{"formula": "MoS2 on GaS", "xc": "HSE06 with r2SCAN's spin-orbit shift", "calculated energy gap of GaS [eV]": 3.30, "calculated energy gap of MoS2 [eV]": 2.07}
{"formula": "monolayer HfSSe stacked on monolayer PtTe2", "xc": "HSE06 with r2SCAN's spin-orbit shift", "remark": "unreliable, as it has next to no gap", "calculated energy gap of PtTe2 [eV]": 0.646, "calculated energy gap of HfSSe [eV]": 1.41}
{"formula": "monolayer CdI2 stacked on monolayer HfNCl", "xc": "HSE06 with r2SCAN's spin-orbit shift", "calculated energy gap of HfNCl [eV]": 3.37, "calculated energy gap of CdI2 [eV]": 3.12}
{"formula": "monolayer SnS stacked on monolayer PtSe2", "xc": "HSE06 with r2SCAN's spin-orbit shift", "calculated energy gap of PtSe2 [eV]": 1.74, "calculated energy gap of SnS [eV]": 2.13}
{"formula": "monolayer PtTeS stacked on monolayer WSeS", "xc": "HSE06 with r2SCAN's spin-orbit shift", "calculated energy gap of WSeS [eV]": 1.90, "calculated energy gap of PtTeS [eV]": 1.23}
{"formula": "monolayer Bi2Te2S stacked on monolayer BiOBr", "xc": "HSE06 with r2SCAN's spin-orbit shift", "calculated energy gap of BiOBr [eV]": 3.08}
{"formula": "LaOCl on PtO2", "xc": "HSE06 with r2SCAN's spin-orbit shift", "calculated energy gap of PtO2 [eV]": 3.43, "calculated energy gap of LaOCl [eV]": 5.90}
{"formula": "PtO2 on BiITe", "xc": "HSE06 with r2SCAN's spin-orbit shift", "calculated energy gap of BiITe [eV]": 1.17, "calculated energy gap of PtO2 [eV]": 3.43}